1. Rh2FeIn in P4/mmm: r2SCAN meta-GGA formation energy -0.33 eV/atom